Formula & Symmetry & System & Method & Remark & Result \\
\hline
quartz (SiO2) & P3_221 & C_O-Cu_i pair, charge -1, atom: C with 3 Si at 1.75 Å, part of the defect & r2SCAN meta-GGA & - & C Bader charge q (ground state) -2.78 e \\
clean Ru(0001) surface & - & C atom (bonded to 3 H and C) of intact adsorbed acetic acid, coverage 0.99 × 10¹⁴ cm⁻² & r2SCAN on r2SCAN+rVV10 geometries & the hole is probably overscreened in this small cell; a charge-transfer final state, so the main line may lie higher & final-state partial charge on C from Bader analysis, including the charge of the core hole -1.11 e; Bader electrons gained by the adsorbate upon core-hole creation (overestimates the charge transfer) 0.51 \\
Mo(110) slab with a p(2×1) array of O adatoms in threefold-coordinated hollows (½ monolayer) & - & C atom (bonded to 3 H and C; 3.8 Å above the adsorbate-free surface's top heavy atom) of intact adsorbed acetylacetone (enol), coverage 0.89 × 10¹⁴ cm⁻² & r2SCAN on r2SCAN+rVV10 geometries & at best metastable, as a reacted form is lower & ground-state QTAIM charge of C 0.05 e \\
hydroxylated monoclinic HfO2(-111), with 2.3 terminal OH and 2.3 bridging OH per nm² & - & C atom (bonded to 2 H, C and Si) of intact adsorbed Si(nPr)Cl3, coverage 0.76 per nm² & r2SCAN on r2SCAN+rVV10 geometries & at best metastable, as a reacted form is lower & ground-state QTAIM charge of C -0.70 e; final-state partial charge on C from Bader analysis, including the charge of the core hole -1.37 e; Bader electrons gained by the adsorbate upon core-hole creation (overestimates the charge transfer) 0.12 \\